Simulation summary

| formula | space group | system | theory | remark | result |
|---|---|---|---|---|---|
| CaBiS2Cl | C2/m | - | MACE-MPA-0 (machine-learned potential) | - | volume 28 Å³/atom |
| Co3PtNi2 | P3m1 | - | WC | - | density of states within about 0.2 eV of the Fermi level 1.100 states/eV per atom; spin polarisation near the Fermi level -69.83 %; largest spin moment on one atom 1.818 μB |
| Sn2BiSb3Te8 | Cm, monoclinic | - | r2SCAN+rVV10 | - | lattice constant a 7.538 Å; lattice constant b 4.352 Å; lattice constant c 28.26 Å |
| TiTcCoSn | F-43m | (110) surface, 6.5 Å film | GGA-PBEsol | - | surface energy 2.2 J/m2 |
| YPdAs | P6_3mc, hexagonal | (11-20)-oriented surface, 4.3 Å thick film | GGA-PBEsol | - | electron affinity 3.7 eV |
| MoCo | Pmma, orthorhombic | - | r²SCAN | - | lattice constant a 4.237 Å; lattice constant b 2.619 Å; lattice constant c 4.565 Å; density 10.15 g/cm³; mean distance to the nearest neighbour 2.572 Å; mean distance from Co to its 12 nearest neighbours 2.611 Å |
| InGaAl4P2Sb4 | Cm, monoclinic | - | PET-OMat-S+D3(BJ) (machine-learned potential) | - | shear modulus (Hill average) 30.94 GPa; Young's modulus (Hill average) 79.01 GPa; highest zone-centre vibration of the computed cell 432.7 cm⁻¹; energy of mixing from GaAl2PSb2 and InAl2PSb2 in the Imm2 structure 0.788 meV/atom; Poisson's ratio (Hill average) 0.277; Vickers hardness (empirical estimate) 4.672 GPa |
| SrAg3Ga2 | C2/m, monoclinic | - | r2SCAN+SOC | doubtful: it includes the strain energy of another functional's geometry | formation energy -0.2 eV/atom |
| MgZrNi2 | - | (110) film, about 9 Å thick, with In for the outermost Mg | vdW-DF-cx | - | work function 3.8 eV |
| Rb2NiBr4Cl2 | I4/mmm | (101) surface, 17.3 Å film | SG4 | - | ionization potential 5.7 eV |
| SrAu2Ge2 | P4/nmm, tetragonal | (1 1 0)-oriented surface, 6.7 Å thick film | PET-OMat-S (machine-learned potential) | - | surface energy 0.7 J/m2 |
| CaNbO3 | R3c, rhombohedral | (11-20)-oriented surface, 5.6 Å thick film | r²SCAN | - | mean distance to the nearest neighbour 1.982 Å; distance between the film's outermost nuclei 4.784 Å; shortest distance between two atoms 1.851 Å |
| GaB2P3 | Imm2, orthorhombic | - | N12 | doubtful: it includes the strain energy of another functional's geometry | formation energy -0.3 eV/atom |
| Ag2ZnSnSTe3 | Cm, monoclinic | arsenic atom occupying a tellurium lattice site (AsTe) (site 2 of 2), 1 in every 12 substituted | BEEF-vdW | doubtful: it includes the strain energy of another functional's geometry | substitution energy 0.7 eV |
| Nb3Si2 | P4/mbm, tetragonal | cadmium atom occupying a silicon lattice site (CdSi), 1 in every 12 substituted | vdW-DF3-opt1 | - | density of states within about 0.4 eV of the Fermi level 0.559 states/eV per atom |
| B4PAsSb2 | R3m, rhombohedral | (11-20)-oriented surface, 8.7 Å thick film | r²SCAN | - | mean distance to the nearest neighbour 2.052 Å; distance between the film's outermost nuclei 7.775 Å; shortest distance between two atoms 1.892 Å |
| SiSSe | P2_1/c, monoclinic | atomically thin sheet, thickness of 3 layers | rVV10 | - | ionization potential 6.2 eV |
| Ti2RuCoSi2 | Pmn2_1, orthorhombic | (1 0 0)-oriented surface, 7.6 Å thick film | r²SCAN | - | surface energy 2.6 J/m2 |
| CuIrS2 | R-3m, rhombohedral | (11-20)-oriented surface, 3.6 Å thick film | r2SCAN+SOC | - | surface energy 0.9 J/m2 |
| Hg2ZnCdS4 | Cm | - | GGA-PBEsol | - | mean distance from Hg to its 4 nearest neighbours 2.544 Å |
| KNaMg2Bi2 | P4mm, tetragonal | - | GGA-PBEsol | - | lattice constant a 4.773 Å; lattice constant c 8.151 Å; density 4.727 g/cm³; mean distance to the nearest neighbour 3.145 Å; mean distance from K to its 9 nearest neighbours 3.637 Å |
| Ca2LaAl9 | R-3m, rhombohedral | - | r²SCAN | - | density of states within about 0.4 eV of the Fermi level 0.414 states/eV per atom |
| NbTi2Te6 | C2/m, monoclinic | - | SevenNet-0 (machine-learned potential) | doubtful: it includes the strain energy of another functional's geometry | formation energy -0.7 eV/atom |
| CuC4N2H4Cl2 | C2/m, monoclinic | - | HSE06+D3 | - | magnetic moment 0.1 μB/atom |